Q: What does r2SCAN meta-GGA give for a neutral Mg vacancy (10-fold site) in BaMg8Al4 (I4/mmm) (52-atom cell)?
A: The electronic density of states near the Fermi level (within about 0.4 eV) is 0.380 states/eV per atom.

Q: What does r2SCAN meta-GGA give for the (010) surface of InGa3N2As2 (Cm) (3.6 Å film)?
A: The electron affinity is 3.3 eV.